| Compound | Space group | Method | Volume [Å³ per atom] |
|---|---|---|---|
| Ti7Al | Fm-3m | DFT (r2SCAN) | 17.1 |